Relaxed structures from a DFT study of Cd on Al's site at the P core of the 30° Shockley partial in AlP (F-43m)

They can include metastable forms and reference structures, such as a clean host or a free molecule. Learned potentials proposed many of the starting structures, and made any amorphous part.

The defect in the dipole's cell (Al287CdP288, net moment 1 μB), relaxed in r2SCAN:
576
Lattice="20.7067 -18.9869 0.9243 19.6401 18.9869 -0.847 0 0 15.4947" pbc="T T T"
P 12.066 9.085 -0.368
Al 14.318 9.865 -0.254
Al 27.742 9.87 -0.298
P 16.596 5.916 -0.206
P 23.319 5.912 -0.168
Al 18.835 6.698 -0.169
Al 25.545 6.703 -0.217
P 18.814 9.07 -0.183
P 25.518 9.068 -0.223
Al 21.051 9.856 -0.175
P 14.344 12.245 -0.23
Al 16.596 13.027 -0.154
Al 23.286 13.016 -0.167
Al 23.381 3.545 -0.109
P 21.054 12.227 -0.141
P 16.657 15.402 -0.069
P 23.307 15.386 -0.091
Al 14.672 0.381 0.049
Al 21.277 0.384 0.028
Al 18.91 16.205 -0.044
Al 25.942 -2.764 0.223
P 12.566 -0.512 0.222
Al 12.575 -2.835 0.307
P 28.294 -6.703 0.369
P 30.561 -3.476 0.368
Al 10.362 -6.077 0.463
Al 30.54 -5.876 0.458
P 10.402 -3.762 0.486
P 8.101 -6.767 0.579
Al 5.885 -2.793 0.692
Al 32.831 -2.724 0.787
P 5.891 -0.413 0.858
Al 3.75 0.43 0.942
P 39.792 -0.405 1.019
Al 37.573 0.395 1.075
P 32.993 -0.363 1.156
P 4.081 2.785 1.162
Al 6.366 3.546 1.22
P 6.417 5.923 1.323
Al 33.312 3.622 1.415
P 33.353 5.98 1.455
Al 8.678 6.694 1.492
Al 10.941 9.895 1.547
P 11.017 2.699 1.576
P 31.086 2.92 1.572
P 13.208 5.909 1.635
Al 28.883 6.76 1.606
P 28.871 9.114 1.621
P 9.224 -0.613 1.69
Al 13.254 3.529 1.697
P 26.674 5.926 1.711
Al 15.455 6.697 1.716
P 15.445 9.074 1.694
Al 24.402 9.854 1.722
P 17.794 2.757 1.815
P 24.51 2.756 1.831
Al 20.026 3.543 1.834
Al 26.726 3.557 1.773
P 19.965 5.912 1.775
Al 22.197 6.699 1.769
P 22.17 9.068 1.758
Al 17.69 9.859 1.75
P 17.707 12.234 1.784
P 24.396 12.221 1.754
Al 19.948 13.025 1.804
P 29.006 -0.42 1.866
Al 24.643 0.389 1.947
P 19.998 15.398 1.887
Al 22.236 16.203 1.869
P 15.748 -0.402 2.031
P 22.426 -0.409 1.969
Al 11.352 0.36 1.981
Al 17.955 0.391 1.986
P 18.087 -16.219 2.121
Al 20.324 -15.418 2.086
P 20.329 -3.562 2.101
Al 15.854 -2.769 2.137
Al 22.561 -2.775 2.107
P 20.392 -13.046 2.163
Al 22.635 -12.257 2.171
Al 15.943 -12.235 2.223
P 15.945 -9.871 2.248
P 22.656 -9.883 2.199
Al 18.177 -9.085 2.203
Al 24.901 -9.099 2.24
P 18.154 -6.717 2.186
P 24.893 -6.724 2.214
Al 20.387 -5.93 2.169
P 27.094 -3.559 2.193
Al 29.332 -2.739 2.234
Al 31.062 0.646 2.167
Al 13.686 -5.962 2.283
Al 27.135 -5.931 2.282
P 13.652 -3.607 2.256
Al 9.226 -2.91 2.339
P 29.405 -9.901 2.379
Al 11.471 -9.112 2.384
P 11.459 -6.757 2.42
P 31.668 -6.697 2.424
Al 6.982 -5.984 2.527
Al 33.928 -5.94 2.622
P 6.994 -3.624 2.582
P 33.982 -3.564 2.705
Al 7.227 0.382 2.658
Al 36.252 -2.783 2.8
P 2.722 -0.407 2.885
Al 0.519 0.403 2.926
P 36.46 -0.414 2.995
Al 34.245 0.369 3.083
P 7.535 2.714 3.147
P 34.391 2.758 3.312
Al 32.242 6.749 3.414
Al 9.826 3.451 3.451
Al 30.031 3.681 3.549
P 9.814 5.853 3.45
P 29.997 6.027 3.535
P 12.064 9.076 3.505
Al 12.06 6.683 3.55
P 25.527 9.079 3.649
Al 14.314 9.862 3.621
Al 27.754 9.882 3.573
P 14.337 12.243 3.645
P 14.399 2.745 3.679
P 27.857 2.758 3.696
Al 16.647 3.534 3.734
P 16.59 5.909 3.668
P 23.327 5.917 3.704
Al 18.832 6.696 3.704
Al 25.554 6.712 3.652
P 18.815 9.07 3.689
Al 21.053 9.86 3.697
P 21.065 12.234 3.731
Al 16.588 13.024 3.723
Al 23.301 13.028 3.705
Al 27.964 0.374 3.839
P 21.166 2.755 3.78
Al 23.388 3.548 3.761
P 16.642 15.399 3.812
P 23.354 15.405 3.778
Al 18.892 16.2 3.835
P 19.106 -0.406 3.914
P 25.747 -0.407 3.91
Al 14.535 0.381 3.919
Al 21.316 0.388 3.9
P 21.426 -16.211 4.018
Al 23.677 -15.413 4.028
Al 19.209 -2.774 4.033
P 12.276 -0.418 4.049
Al 16.976 -15.422 4.072
P 17.042 -13.048 4.144
P 23.749 -13.041 4.113
Al 19.276 -12.253 4.108
P 19.292 -9.88 4.136
Al 21.53 -9.092 4.132
P 21.515 -6.72 4.113
Al 17.039 -5.935 4.128
Al 23.755 -5.936 4.137
P 16.99 -3.569 4.066
P 23.701 -3.566 4.063
Al 25.937 -2.768 4.099
Al 26.002 -12.259 4.173
P 26.033 -9.878 4.19
Al 14.835 -9.1 4.203
P 14.818 -6.742 4.2
P 28.297 -6.696 4.241
P 30.573 -3.461 4.231
Al 12.498 -2.781 4.157
P 12.606 -9.888 4.29
Al 28.284 -9.086 4.291
Al 10.313 -5.926 4.343
Al 30.543 -5.866 4.328
P 10.266 -3.529 4.368
P 8.098 -6.742 4.452
Al 5.957 -2.795 4.561
Al 32.866 -2.756 4.646
P 6.202 -0.418 4.669
Al 3.947 0.395 4.779
Al 31.128 0.644 4.771
P 39.74 -0.41 4.914
Al 37.533 0.398 4.97
P 4.114 2.766 5.024
P 33.195 -0.429 5.054
Al 6.383 3.539 5.079
P 6.426 5.918 5.183
Al 33.341 3.627 5.274
P 33.364 5.983 5.333
Al 8.685 6.683 5.353
Al 10.94 9.895 5.417
P 10.978 2.682 5.486
P 31.135 2.898 5.463
P 13.2 5.895 5.514
Al 28.882 6.766 5.486
P 28.872 9.12 5.498
Al 13.242 3.512 5.589
Al 26.725 3.559 5.618
P 19.967 5.913 5.646
P 26.674 5.929 5.583
Al 15.451 6.689 5.591
Al 22.199 6.7 5.638
P 15.444 9.067 5.567
P 22.17 9.069 5.63
Al 17.69 9.855 5.623
Al 24.402 9.854 5.594
P 24.394 12.22 5.631
P 17.802 2.757 5.686
P 24.511 2.758 5.703
Al 20.033 3.544 5.704
P 17.71 12.231 5.654
Al 19.952 13.025 5.674
Al 22.245 16.209 5.729
P 15.748 -0.41 5.826
P 29.193 -0.353 5.777
Al 17.96 0.39 5.817
Al 24.638 0.39 5.833
P 20.006 15.399 5.751
P 22.427 -0.409 5.857
P 18.076 -16.216 5.996
Al 20.315 -15.414 5.962
P 20.387 -13.042 6.039
Al 22.629 -12.246 6.047
Al 20.391 -5.932 6.047
P 20.334 -3.563 5.983
Al 15.857 -2.776 5.987
Al 22.564 -2.776 5.984
Al 11.236 0.368 6.047
Al 15.952 -12.236 6.098
P 15.952 -9.875 6.131
P 22.656 -9.874 6.073
Al 18.182 -9.085 6.081
Al 24.902 -9.089 6.115
P 18.159 -6.718 6.068
P 24.901 -6.712 6.087
Al 13.687 -5.954 6.129
P 13.644 -3.589 6.067
P 27.12 -3.535 6.062
Al 29.364 -2.701 6.1
P 29.408 -9.91 6.244
Al 11.473 -9.113 6.225
P 11.463 -6.758 6.227
Al 27.145 -5.912 6.152
P 31.665 -6.696 6.295
Al 6.982 -5.989 6.412
Al 9.202 -2.895 6.423
Al 33.926 -5.945 6.503
P 6.978 -3.631 6.493
P 33.975 -3.567 6.598
Al 36.244 -2.781 6.684
P 2.766 -0.399 6.685
Al 7.116 0.415 6.729
Al 0.552 0.403 6.755
P 36.434 -0.409 6.911
Al 34.231 0.426 6.999
P 7.502 2.755 7.039
P 9.206 -0.584 7.086
P 34.402 2.791 7.196
P 9.808 5.873 7.324
Al 32.239 6.763 7.283
Al 9.808 3.478 7.354
Al 30.011 3.637 7.393
P 30.006 5.995 7.404
Al 12.059 6.69 7.427
P 12.065 9.082 7.376
Al 27.744 9.875 7.447
P 16.599 5.921 7.542
Al 25.548 6.706 7.524
P 25.521 9.072 7.522
Al 14.319 9.859 7.494
P 14.346 12.238 7.518
P 14.43 2.755 7.552
P 27.832 2.785 7.567
Al 23.385 3.548 7.632
Al 16.665 3.551 7.606
P 23.322 5.916 7.577
Al 18.839 6.702 7.576
P 18.816 9.073 7.563
Al 21.053 9.859 7.57
P 21.057 12.23 7.605
Al 16.597 13.023 7.594
Al 23.29 13.019 7.579
Al 28.007 0.427 7.666
P 21.162 2.754 7.654
P 16.661 15.398 7.68
P 23.312 15.39 7.654
Al 18.914 16.203 7.706
P 12.539 -0.451 7.83
P 19.071 -0.403 7.781
P 25.795 -0.397 7.772
Al 14.7 0.397 7.77
Al 21.29 0.386 7.771
P 21.436 -16.211 7.882
Al 23.687 -15.415 7.888
P 16.971 -3.562 7.937
P 23.713 -3.559 7.938
Al 19.196 -2.77 7.904
Al 16.993 -15.413 7.955
P 17.049 -13.042 8.023
P 23.753 -13.042 7.976
Al 26.006 -12.265 8.039
Al 19.282 -12.248 7.986
P 19.298 -9.877 8.014
Al 21.535 -9.088 8.01
P 21.522 -6.717 7.99
Al 17.029 -5.93 8.001
Al 23.761 -5.931 8.011
Al 12.566 -2.821 8.023
Al 25.951 -2.763 7.965
P 26.034 -9.883 8.06
Al 14.825 -9.091 8.071
P 14.802 -6.729 8.064
P 28.293 -6.697 8.111
P 30.559 -3.471 8.109
P 12.587 -9.861 8.165
Al 28.282 -9.087 8.155
Al 10.366 -6.073 8.208
Al 30.54 -5.874 8.201
P 10.402 -3.75 8.221
P 8.106 -6.76 8.326
Al 5.89 -2.791 8.442
Al 32.833 -2.755 8.526
P 5.937 -0.409 8.585
Al 3.78 0.428 8.679
P 39.808 -0.408 8.777
Al 37.595 0.397 8.83
P 33.042 -0.384 8.899
P 4.085 2.786 8.905
Al 6.366 3.553 8.971
P 6.418 5.93 9.064
Al 33.345 3.634 9.156
P 33.358 5.987 9.202
Al 8.676 6.709 9.222
P 11.027 2.718 9.331
P 31.107 2.937 9.344
Al 28.881 6.767 9.347
Al 10.942 9.898 9.291
P 9.266 -0.585 9.363
P 13.214 5.919 9.385
P 15.449 9.078 9.443
P 28.872 9.121 9.368
Al 13.267 3.542 9.458
Al 26.717 3.565 9.508
P 19.968 5.917 9.52
P 26.672 5.933 9.457
Al 15.462 6.702 9.467
Al 22.199 6.704 9.513
P 22.173 9.073 9.504
Al 17.694 9.861 9.498
Al 24.405 9.861 9.468
P 17.711 12.235 9.533
P 24.401 12.228 9.5
P 17.8 2.761 9.565
P 24.507 2.759 9.576
Al 20.03 3.547 9.579
Al 19.953 13.026 9.552
P 20.005 15.399 9.635
Al 22.244 16.205 9.618
P 15.755 -0.402 9.746
P 22.427 -0.407 9.717
P 29.047 -0.407 9.67
Al 11.391 0.378 9.691
Al 17.96 0.394 9.713
Al 24.644 0.392 9.688
Al 31.108 0.651 9.725
Al 20.332 -15.415 9.835
P 18.097 -16.217 9.871
P 20.395 -13.044 9.913
Al 22.638 -12.254 9.921
P 22.659 -9.88 9.948
P 18.156 -6.715 9.937
Al 20.389 -5.928 9.918
P 20.332 -3.559 9.851
P 27.103 -3.551 9.942
Al 15.855 -2.77 9.874
Al 22.563 -2.774 9.854
Al 15.95 -12.231 9.971
P 15.948 -9.869 9.999
Al 18.18 -9.082 9.952
Al 24.904 -9.095 9.989
P 24.897 -6.719 9.962
Al 13.686 -5.955 10.012
Al 27.141 -5.928 10.028
P 13.649 -3.597 9.969
Al 29.348 -2.754 9.991
P 29.404 -9.89 10.113
Al 11.471 -9.1 10.13
Al 9.238 -2.885 10.077
P 11.458 -6.743 10.17
P 31.669 -6.695 10.167
Al 6.989 -5.973 10.274
P 7.007 -3.61 10.327
Al 33.931 -5.946 10.369
Al 7.26 0.403 10.39
P 33.984 -3.568 10.452
Al 36.258 -2.791 10.547
P 2.749 -0.406 10.626
P 36.466 -0.419 10.745
Al 0.541 0.403 10.675
Al 34.272 0.393 10.821
P 7.546 2.732 10.886
P 34.407 2.77 11.059
Al 9.831 3.515 11.199
P 9.809 5.905 11.174
Al 32.244 6.756 11.159
P 12.068 9.09 11.25
Al 29.998 3.701 11.293
P 29.995 6.038 11.28
Al 12.065 6.7 11.3
Al 27.753 9.891 11.317
P 14.408 2.755 11.43
P 27.835 2.775 11.445
P 16.597 5.917 11.417
P 23.324 5.92 11.45
Al 25.549 6.718 11.397
P 18.819 9.074 11.437
P 25.527 9.085 11.395
Al 14.319 9.87 11.369
Al 21.057 9.863 11.445
P 14.34 12.25 11.395
P 21.16 2.756 11.527
Al 16.648 3.542 11.483
Al 23.38 3.551 11.505
Al 18.837 6.7 11.451
P 21.069 12.237 11.478
Al 16.592 13.026 11.471
Al 23.305 13.031 11.453
P 23.361 15.408 11.526
Al 14.555 0.383 11.64
Al 21.299 0.389 11.642
Al 27.93 0.401 11.598
P 16.646 15.401 11.561
Al 18.897 16.201 11.582
P 12.363 -0.437 11.66
P 19.087 -0.403 11.657
P 25.735 -0.409 11.658
P 21.433 -16.211 11.767
Al 16.996 -15.415 11.822
Al 23.684 -15.415 11.777
P 16.98 -3.563 11.812
P 23.701 -3.565 11.813
Al 19.201 -2.77 11.778
Al 25.938 -2.773 11.849
P 17.045 -13.042 11.894
P 23.754 -13.042 11.86
Al 26.007 -12.259 11.921
Al 19.281 -12.249 11.857
P 19.293 -9.877 11.886
P 26.035 -9.879 11.937
Al 14.832 -9.089 11.947
Al 21.532 -9.09 11.881
P 14.81 -6.729 11.94
P 21.515 -6.718 11.863
Al 17.034 -5.929 11.874
Al 23.756 -5.936 11.886
Al 12.505 -2.763 11.877
P 12.604 -9.881 12.035
Al 28.285 -9.089 12.036
P 28.296 -6.698 11.989
P 30.57 -3.475 11.987
Al 10.311 -5.893 12.091
Al 30.544 -5.881 12.078
P 10.261 -3.49 12.121
P 8.101 -6.734 12.199
Al 5.966 -2.79 12.312
Al 32.856 -2.774 12.388
P 6.233 -0.414 12.409
Al 3.97 0.393 12.525
P 39.744 -0.409 12.657
Al 37.536 0.4 12.72
Al 31.086 0.652 12.702
P 33.147 -0.418 12.751
P 4.12 2.765 12.772
Al 6.39 3.536 12.83
P 6.431 5.917 12.93
Al 33.353 3.632 13.021
P 33.36 5.986 13.079
Al 8.689 6.691 13.102
P 10.963 2.834 13.178
P 31.124 2.921 13.193
Al 28.874 6.775 13.234
P 28.869 9.127 13.242
Al 10.943 9.896 13.167
Al 13.219 3.541 13.322
P 13.216 5.925 13.259
P 26.666 5.937 13.329
Al 15.459 6.706 13.339
P 15.451 9.082 13.315
Al 24.398 9.848 13.343
P 17.797 2.757 13.436
P 24.496 2.759 13.448
Al 26.705 3.57 13.374
P 19.965 5.912 13.395
Al 22.196 6.697 13.388
P 22.168 9.065 13.378
Al 17.695 9.862 13.371
P 17.714 12.236 13.403
P 24.387 12.211 13.379
Al 19.955 13.027 13.422
P 29.144 -0.373 13.522
Al 20.027 3.542 13.454
P 20.009 15.401 13.499
Al 22.248 16.21 13.477
P 15.73 -0.403 13.582
P 22.403 -0.411 13.599
Al 17.942 0.389 13.57
Al 24.61 0.392 13.577
P 18.081 -16.215 13.748
Al 20.321 -15.414 13.711
P 20.325 -3.562 13.73
Al 15.842 -2.768 13.735
Al 22.556 -2.777 13.732
P 20.39 -13.042 13.787
Al 15.95 -12.231 13.846
Al 22.633 -12.248 13.794
P 22.658 -9.875 13.821
Al 18.178 -9.082 13.828
P 18.152 -6.715 13.815
P 24.9 -6.715 13.836
Al 20.385 -5.93 13.794
P 13.63 -3.577 13.81
P 27.116 -3.54 13.815
Cd 11.199 0.376 13.768
P 15.947 -9.868 13.877
Al 24.905 -9.092 13.865
Al 13.681 -5.938 13.874
Al 27.145 -5.92 13.905
Al 29.363 -2.73 13.863
P 29.408 -9.903 13.993
Al 11.47 -9.104 13.971
P 11.458 -6.748 13.97
P 31.667 -6.696 14.046
Al 6.973 -5.999 14.159
P 6.966 -3.651 14.241
Al 9.182 -2.886 14.204
Al 33.925 -5.936 14.251
P 33.968 -3.554 14.347
Al 36.241 -2.778 14.429
P 2.767 -0.398 14.426
Al 0.552 0.402 14.499
Al 7.094 0.402 14.511
P 36.399 -0.403 14.642
Al 34.186 0.427 14.76
P 7.499 2.747 14.789
P 9.112 -0.634 14.944
P 34.389 2.791 14.944
Al 32.235 6.763 15.035
Al 9.806 3.492 15.071
P 9.8 5.889 15.084
P 30 6 15.143
Al 29.992 3.644 15.155
Al 12.056 6.693 15.171
P 14.411 2.745 15.288
P 27.816 2.785 15.306
Al 27.963 0.426 15.424
P 21.158 2.752 15.404
Al 16.644 3.543 15.351
P 19.056 -0.402 15.536
P 25.759 -0.4 15.505
P 21.437 -16.212 15.631
Al 23.69 -15.417 15.636
Al 16.984 -15.415 15.701
P 23.756 -13.044 15.723
Al 19.279 -12.25 15.732
P 21.518 -6.719 15.735
Al 17.022 -5.926 15.749
P 16.96 -3.558 15.685
P 23.706 -3.562 15.683
Al 19.186 -2.769 15.653
P 17.044 -13.043 15.769
Al 26.012 -12.27 15.787
P 19.295 -9.879 15.759
P 26.036 -9.888 15.809
Al 14.82 -9.084 15.82
Al 21.533 -9.09 15.756
P 14.793 -6.719 15.814
Al 23.757 -5.934 15.759
P 12.584 -9.861 15.908
Al 28.285 -9.094 15.91
